Calculated properties

DFT (LDA) run on HfCoIrSi2 (space group Cmme) finished: net magnetization = 0.04 μ_B/atom
DFT (LDA) run on VO2(B) (space group C2/m) finished: net magnetization = 0.32 μ_B/atom